ZrH on AlP(001) by r2SCAN → interface energy per unit area -0.38 J m⁻²